Computed values

At the RPBE level, GB diffusion of Ti in the Σ5 (310)[001] symmetric tilt GB of fcc Ir (remark: the same calculation in r2SCAN missed its lab check; may depend on the cell's width) shows a migration energy of the Ti interstitial or interstitialcy along [1-30] of 0.98 eV. At the r2SCAN+rVV10 + harmonic transition-state theory on rescaled rev-vdW-DF2 geometries and vibrations level, inward diffusion of C at the Mo(100) surface (1.3 C atoms/nm², from its most stable site on the surface to that up to 2.15 Å deep) (remark: the same calculation in rev-vdW-DF2 missed its lab check) shows a log10 k (k in s⁻¹) at 200 °C of -30.7, a log10 k (k in s⁻¹) at 300 °C of -23.1 and a log10 k (k in s⁻¹) at 400 °C of -17.7. At the r2SCAN+rVV10 level, one triplet O2 molecule in amorphous Hf2Si2O5N2 (at one cell's lowest site, centred 2.63 Å from the nearest atom of the undisturbed glass, closest contact O to O 2.66 Å) (remark: not checked against measurements; a learned potential made the glass; the search can miss sites where the gas takes an electron or reacts) shows an energy of solution from the gas phase (negative if energetically favourable) of -0.09 eV and an E_sol(with ZPE) − E_sol(without ZPE) of 0.04 eV. According to RPBE//r2SCAN+rVV10, the reaction H2O → OH* + H* (dissociative adsorption) on bare wurtzite ZnO(10-10) (simulation box cross-sectional area: 1.34 nm2) (remark: r2SCAN+rVV10 missed its lab check on barriers; a higher saddle may lie on the way; a lower path may exist) has an activation energy E_a measured from the adsorbed state of 0.51 eV, a barrier height measured from the separated reactants of -0.22 eV and a reverse activation energy of 0.63 eV.